Computed values

| Crystal | Symmetry | Functional | PBEsol thermal expansion coefficient of lattice parameter c at T = 300 K [10⁻⁶/K] |
|---|---|---|---|
| La2Be2GeSi | P63mc | PBEsol, quasi-harmonic to first order | 11.1 |